First-principles data

Formula  Case  Theory  Remark  Energy of the heaped or upright form less the flat-lying form [eV]
cluster of 4 Ta atoms on the bare TiN(100) surface  adsorbed without reacting with the surface  r2SCAN+rVV10  this method missed its lab check; the program warned about an electronic state  2.70